{"formula": "an O vacancy with added 2 H near the interface of amorphous ZrO2 on amorphous Al2O3", "case": "0.1 Å into the amorphous Al2O3 from interface 1", "xc": "HSE06 hybrid DFT", "remark": "one site in one model; a metastable level; this method missed its lab check", "E_t − E_v (+1/0), a-ZrO2 [eV]": 2.70}
{"formula": "oxygen vacancy with incorporated nitrogen near the interface between amorphous ZrO2 and the amorphous SiO2 beneath it", "case": "1.2 Å into the amorphous ZrO2 from interface 1", "xc": "r2SCAN meta-GGA", "remark": "one site in one model; a metastable level in HSE06; the defect moves or rebonds away from this site; includes a wider rearrangement of the stack; an unsure charge correction; the same calculation in HSE06 missed its lab check", "E_t − E_v (+4/+3), a-ZrO2 [eV]": 2.49, "E_t − E_v (+3/+2), a-ZrO2 [eV]": 1.49}